DFT results

We ran DFT (r2SCAN) on MnAu2Sn3 (C2221) and found that its net moment is 0.73 μB/atom. When CrRu4Ga2Al (P4/mmm) is calculated with DFT (r2SCAN) (remark: the magnetic order is undecided), the net moment is 0.14 μB/atom. We ran r2SCAN+rVV10 on MgPd5P4 (P2/m) and found that its net moment is 0.00 μB/atom. When Cs3Bi2CuS5 (No. 160) is calculated with r2SCANh, the net moment is 0.00 μB/atom. When Nb2V5BeSiB4 (No. 124) is calculated with DFT (r2SCAN), the net moment is 0.00 μB/atom. When FeNbO2F4 (P21/c) is calculated with r2SCAN+U+rVV10, the net moment is 0.00 μB/atom. We ran DFT (r2SCAN) on Ba3WAs4 (No. 114) and found that its net moment is 0.00 μB/atom. We ran DFT (r2SCAN) on Co2Ni4Si3 (No. 62) (remark: the magnetic order is undecided) and found that its net moment is 0.08 μB/atom. We ran r2SCAN+rVV10 on rhombohedral Hg and found that its net moment is 0.00 μB/atom. When Sc4N (No. 217) is calculated with DFT (r2SCAN) (remark: the magnetic order is undecided), the net moment is 0.07 μB/atom. We ran r2SCAN+rVV10 on Sb3Te5 (Cm) and found that its net moment is 0.00 μB/atom. We ran r2SCAN+rVV10 on CoP2 (No. 58) and found that its net moment is 0.00 μB/atom. We ran DFT (r2SCAN) on Sr3Y2Si3 (No. 7) (remark: the magnetic order is undecided) and found that its net moment is 0.04 μB/atom. We ran r2SCAN+U+rVV10 on (H3O)Fe2O(AsF5)(AsF6)3F2 (No. 11) and found that its net moment is 0.00 μB/atom. We ran DFT (r2SCAN) on Ba2La2NiAs4 (No. 194) (remark: the magnetic order is undecided) and found that its net moment is 0.09 μB/atom. We ran r2SCAN+rVV10 on Pd5As3 (No. 44) and found that its net moment is 0.00 μB/atom. When Co3Ni3Cu (No. 10) is calculated with DFT (r2SCAN) (remark: the magnetic order is undecided), the net moment is 1.12 μB/atom. We ran r2SCAN+rVV10 on CoAl2Se4 (No. 11) and found that its net moment is 0.00 μB/atom. When Cu2Au2TiO4 (No. 2) is calculated with r2SCAN+U (remark: the magnetic order is undecided), the net moment is 0.04 μB/atom. We ran r2SCAN+U on NiHf2O6 (P21/c) and found that its net moment is 0.00 μB/atom. We ran DFT (r2SCAN) on Ti2ReCo (No. 225) and found that its net moment is 0.00 μB/atom. When BiGaZrO5 (No. 9) is calculated with r2SCAN+rVV10, the net moment is 0.00 μB/atom. We ran DFT (r2SCAN) on Nb7B2 (Pmc21) and found that its net moment is 0.00 μB/atom. We ran DFT (r2SCAN) on gamma-MoC (P-6m2) and found that its net moment is 0.00 μB/atom. We ran DFT (r2SCAN) on Ti3O5 (Cmcm) and found that its net moment is 0.25 μB/atom. We ran r2SCAN+rVV10 on ZnCr2ZrSe6 (No. 51) (remark: the magnetic order is undecided) and found that its net moment is 0.45 μB/atom. We ran DFT (r2SCAN) on Mn2FeB4 (No. 47) and found that its net moment is 0.95 μB/atom. We ran DFT (r2SCAN) on ordered MnSn0.5Ge0.5 (No. 11) (remark: the magnetic order is undecided) and found that its net moment is 1.58 μB/atom. We ran DFT (r2SCAN) on Ni6Ir (No. 12) and found that its net moment is 0.77 μB/atom. We ran DFT (r2SCAN) on AuAlWO6 (No. 57) and found that its net moment is 0.00 μB/atom. We ran DFT (r2SCAN) on Sr3AuPO2 (No. 194) and found that its net moment is 0.00 μB/atom. When C3Sb4 (No. 166) is calculated with r2SCAN+rVV10, the net moment is 0.00 μB/atom.